First-principles data

At the hybrid DFT (HSE06) level, indium at a substitutional site in cubic diamond (C) (charge 0, spin 1/2, about C3v symmetry, nucleus: C with 4 C at 1.49 to 1.56 Å, 1.49 Å from the atom with the most spin, mean of 3 alike) shows an isotropic HFCC for ¹³C of -17.5 MHz, a dipolar part of the ¹³C hyperfine interaction, (A∥ − A_iso)/2 of 2.32 MHz, a spin-up minus spin-down electron count in the atom's Voronoi cell of 0.006 electrons, a PAW-sphere s spin population of the atom of -0.002 electrons and a p contribution to the site's PAW-sphere spin magnetisation of -0.002 electrons.
At the PBEsol on HSE06 geometries level, Fe on Si's site in 3C-SiC (F-43m) (3C polytype, charge +1, spin 1/2, about D2d symmetry, nucleus: C with 4 Si at 1.88 to 1.89 Å, 3.62 Å from the atom with the most spin, mean of 4 alike) (remark: the ground state is unsure; may be spin-contaminated; not a gapped ground state in this method) shows an isotropic HFCC for ¹³C of 1.12 MHz, a dipolar part of the ¹³C hyperfine interaction, (A∥ − A_iso)/2 of 0.86 MHz and a spin-up minus spin-down electron count in the atom's Voronoi cell of 0.004 electrons.